Calculated properties

a mean-field microkinetic model on optB88-vdW//rev-vdW-DF2 (worse than guessing on published processes) predicts that thermal ALD of Ru on Ru(0001) from Ru(dmpd)2, then HCOOH (doses: 10 Pa for 2 s then 100 Pa for 10 s, with 5 s purges, dmpd: 2,4-dimethylpentadienyl) (remark: this model missed its lab check; the model has no sink for the precursor's carbon, so any that stays limits growth; self-limited growth, with solid C favoured) has a net Ru atom uptake per ALD cycle at 300 °C of 0.58 atoms/nm².